Computed values

Formula; Symmetry; System; Theory; Remark; Result
amorphous SiO2 with 4.1 OH per nm²; -; band of the C-H stretch of CH3 bonded to N (2 modes per cell) at the reacting site before the step O-H* + O-SiMe2(NMe2)* → (O)2SiMe2* + HNMe2 (earlier: SiMe2(NMe2)2 binds at O-H and loses NMe2 as HNMe2), 1.5 nm² cell; rev-vdW-DF2; "not checked against measurements; one small patch, and a learned potential made the glass"; infrared intensity (per cell, field normal to the surface) 6.4 km/mol
amorphous InGaZnO4 (cooled at 270 K/ps); -; O atom (neighbours Ga at 1.84 Å (which has 4 O), In at 2.07 Å (5 O), In at 2.17 Å (5 O)), defect-free, quenched sample 1; r2SCAN ΔSCF; "not checked against measurements; a learned potential made the glass"; core-level O 1s binding-energy shift (relative to its element's mean in the defect-free film) -0.09 eV
silicon impurity at the Σ5 (210)[001] symmetric tilt boundary in fcc copper; -; substituting for Cu, 1.17 solute atoms per nm²; r2SCAN + Landauer transport; "this method missed its lab check on pure metals' clean boundaries; may not be converged"; "specific resistance added to the clean boundary's 0.048 fΩ m²; specific resistance 0.189 fΩ m²; mean electron reflection probability 18.0 %; Landauer conductance per area 0.9493 ×10¹⁵ S/m²"
amorphous Al2O3 surface with an OH density of 7.2 nm⁻²; -; "reaction [C6H13S]* + MoO2Cl2 → Cl* + [C6H13S]MoO2Cl at a full inhibitor layer of hexanethiol (bound by HexSH + OH* → C6H13S* + H2O; 4.5 per nm²), 1.11 nm² cell, gas at 10 Pa"; transition-state theory on HSE06-D3(BJ)//r2SCAN+rVV10; "not checked against measurements; from a constrained structure, not a true saddle; one patch of a glass that a learned potential made; the separated products may be too high; the slab has a lower form; with estimated vibrations"; "log10 of the net rate per site in s⁻¹, ignoring competing reactions (250 °C) 1.2; log10 of the net rate per site in s⁻¹, ignoring competing reactions (400 °C) 0.8; log10 of the net rate per site in s⁻¹, ignoring competing reactions (550 °C) 0.7"
the reaction SiCl* → Cl* + Si* on Si-terminated NbSi2(10-12); -; -; harmonic transition-state theory on RPBE//rev-vdW-DF2; -; "log10 of the forward rate constant in s⁻¹ (200 °C) 3.8; log10 of the forward rate constant in s⁻¹ (300 °C) 5.3; log10 of the forward rate constant in s⁻¹ (400 °C) 6.4; log10 of the backward rate constant in s⁻¹ (300 °C, per site at unit coverages) 5.8"
diamond cubic Si; -; interstitial niobium atom, charge +2, spin 3/2, about Td symmetry, nucleus: Si with 4 Si at 2.34 to 2.36 Å, 4.83 Å from the atom with the most spin, mean of 4 alike; PBEsol on HSE06 geometries; "sensitive to the k-mesh; rough, as it's sensitive to the k-mesh; the isotropic part lacks core polarization"; "isotropic ²⁹Si hyperfine coupling a -4.28 MHz; axial ²⁹Si hyperfine coupling b (A∥ = a + 2b) -0.97 MHz"
Ru(0001) at a terrace loading of 1.0 F/nm²; -; etch step *Ru + *F → RuF(g) (the Ru is an adatom, and takes F from the terrace), 1.01 nm² cell; r2SCAN+rVV10; not checked against measurements; reaction energy (to the adsorbed products, before desorption) 0.12 eV
TiCl4 on OH-terminated 4H-SiC(0001), all top-layer Si dangling bonds capped by OH; -; coverage 1.02 per nm², intact; RPA@PBEsol//r2SCAN+rVV10; "not checked against measurements; an idealized termination"; adsorption energy (negative if bound) -0.28 eV
amorphous ternary oxide containing indium and zinc in a mole ratio of 1 to 3; -; "Zn atom (bonded to 4 O; 2.87 Å from the defect) at an O vacancy holding one H (charge -1; as H on metal; the missing O was bonded to 1 In and 3 Zn; nearest metals Zn at 1.5 Å, Zn at 1.7 Å, Zn at 1.8 Å, Zn at 2.6 Å and Zn at 2.9 Å)"; LAK on r2SCAN geometries; "such values missed their lab check; a learned potential made the glass; metals trap two of the electrons, and in HSE06 such forms are almost never as stable as charge +1"; quadrupole coupling C_Q of ⁶⁷Zn -21.0 MHz
fully strained (unrelaxed in-plane) epitaxial Nb layer on Ag(111); -; -; rev-vdW-DF2; the same calculation in r2SCAN+rVV10 missed its lab check on wetting; "energy per atom to add monolayer 1 from the unstrained bulk metal (negative if it wets) 1.17 eV; energy per atom to add monolayer 2 from the unstrained bulk metal -0.10 eV; energy per atom to add monolayer 3 from the unstrained bulk metal 0.12 eV; change in surface energy from the first monolayer, against the bulk metal 2.55 J/m²; energy per atom to bury the first monolayer under the substrate's top layer -0.57 eV"
HfO4Si; I4_1/amd; Ti_i migration, path: the lowest for long-range travel along one line, charge +2; HSE06; "the supercell may bias an open shell's anisotropy; not checked against measurements"; "slope of the migration barrier with tensile biaxial strain in the (001) plane -82 meV/%; slope of the migration barrier with tensile strain under uniaxial stress along [100] (minimum over orientations) -44 meV/%; slope of the migration barrier with tensile strain under uniaxial stress along [100] (maximum over orientations) -34 meV/%"
a free-standing (010) film of 6 cation layers cut from monoclinic (P21/c) ZrO2; -; with 2 H2O taken up on each face per 27 Å² cell; HSE06 on r2SCAN+rVV10 geometries; "not checked against measurements; sensitive to the arrangement of H"; "magnitude of the difference between its faces' vacuum levels 0.56 eV; change in ionisation energy from the bare film (from the bulk band edge, mean of both faces) -2.31 eV"
CTa; Fm-3m; nickel diffusion by exchange with a vacancy, on C's site, paired with a vacancy of C; PBEsol on r2SCAN geometries; "not checked against measurements; activation energies built on it missed their lab check"; "migration barrier (in all three dimensions) 2.78 eV; top of the highest hop in which the guest moves (above the lowest guest-vacancy pair) 2.25 eV"
bixbyite In2O3; Ia-3; carbon substituting for oxygen, in its lowest form at each charge; HSE06; not checked against measurements; "relaxation volume (charge +2, Fermi level at the valence band top) 14.1 Å³; relaxation volume (charge +2, Fermi level at the conduction band bottom) 26.0 Å³; slope of the formation energy with tensile biaxial strain in the (001) plane (charge +2, Fermi level at the valence band top, minimum over orientations) -239 meV/%; slope of the formation energy with tensile biaxial strain in the (001) plane (charge +2, Fermi level at the valence band top, maximum over orientations) -81 meV/%; slope of the formation energy with tensile strain under uniaxial stress along [110] (charge +2, Fermi level at the valence band top, minimum over orientations) -94 meV/%; slope of the formation energy with tensile strain under uniaxial stress along [110] (charge +2, Fermi level at the valence band top, maximum over orientations) 22 meV/%"
the gas-phase dissociation YCl2Br → YClBr + Cl; -; -; B2GP-PLYP-D3(BJ)//ωB97X-D3(BJ); not checked against measurements; bond dissociation energy at 0 K 5.22 eV
gaseous GeMeI; -; name: iodo(methyl)germanium; CCSD(T)//ωB97X-D3(BJ); not checked against measurements; "vertical ionization energy 8.72 eV; adiabatic ionization energy 8.47 eV; adiabatic electron affinity 1.30 eV"
the gas-phase reaction SbMe2Cl → SbMe2 + Cl; -; -; a collision-limit estimate on ωB97M(2)//PBE0-D3(BJ); not checked against measurements; "log10 of an upper bound on the high-pressure rate constant in s⁻¹ (200 °C) -21.8; log10 of an upper bound on the high-pressure rate constant in s⁻¹ (300 °C) -15.2; log10 of an upper bound on the high-pressure rate constant in s⁻¹ (400 °C) -10.5"
tetragonal (P42/nmc) HfO2 with Sn on 6.25% of the cation sites and uncompensated vacancies on 1.56% of the O sites; -; stress-free, one quasi-random Hf30Sn2O63 cell; PBEsol; "the same calculation in r2SCAN+rVV10 missed its lab check; the tetragonal cell is distorted, and is tetragonal only on average"; energy relative to the polar Pca21 phase 46.4 meV per formula unit
cyclo[CCCH2CCHCHCHCH]* + * → cyclo[CCCH2CCCHCHCH]* + H* on IrAl(110) (Al/Ir-terminated); -; -; optB88-vdW//rev-vdW-DF2; not checked against measurements; reaction energy (each species adsorbed separately) -0.44 eV
the reaction SiI3N(C(CH3)(NCH(CH3)2))(CH(CH3)2)* → SiI2N(C(CH3)(NCH(CH3)2))(CH(CH3)2)* + I* on Si-terminated NiSi2(111); -; -; RPBE//rev-vdW-DF2; the barrier may be too low, as DFT didn't follow the whole path; energy of the transition state relative to the gas-phase reactant 1.52 eV
F⁺ fragment ion production via e⁻ + GaF(NH2) → Ga(NH2) + F⁺ + 2e⁻ in the gas phase; -; -; CCSD(T)//ωB97X-D3(BJ); not checked against measurements; thermochemical threshold energy at 0 K 20.82 eV
non-crystalline In–Ga–Zn oxide with [In]:[Ga]:[Zn] = 1:1:4; -; "Zn atom (bonded to 3 O and 1 H; to 4 O without the defect; 1.83 Å from the defect) at an O vacancy holding one H (charge +1; as H on metal; the missing O was bonded to 1 In and 3 Zn; nearest metals Zn at 1.9 Å, Zn at 1.9 Å, Zn at 1.9 Å, In at 2.4 Å and Zn at 3.4 Å)"; r2SCAN; "not checked against measurements; a learned potential made the glass; without the cell's charged background, about 0.2 eV higher per unit of positive charge; with the core hole its sign may differ"; "initial-state Zn 1s binding-energy shift (relative to its element's mean in the defect-free film) 0.54 eV; initial-state Zn 1s binding-energy shift (relative to the same atom without the defect) 1.06 eV"
α-AlF3(11-20); -; reaction Al* + 3 F* + 2 SiCl4(g) → Al vacancy + AlFCl2(g) + 2 SiFCl3(g) at a top Al atom (originally bonded to 5 F), 1.39 nm² cell; r2SCAN+rVV10; this method missed its lab check on which materials etch; overall reaction energy per atom removed 3.63 eV
B1 MgO; -; antimony substituting for magnesium, charge +3, no free-carrier scattering, 1e20 defects/cm³; HSE06 (partly with r2SCAN force constants) + T-matrix and Boltzmann transport; the same calculation in r2SCAN missed its lab check on dopants that give free carriers; "mean phonon-defect scattering rate from the mass change alone (2 THz) 2.4 ns⁻¹; mean phonon-defect scattering rate from the mass change alone (3 THz) 33 ns⁻¹; mean phonon-defect scattering rate from the mass change alone (4 THz) 400 ns⁻¹; mean phonon-defect scattering rate from the mass change alone (6 THz) 68 ns⁻¹; mean phonon-defect scattering rate from the mass change alone (8 THz) 29 ns⁻¹; mean phonon-defect scattering rate from the mass change alone (12 THz) 21 ns⁻¹"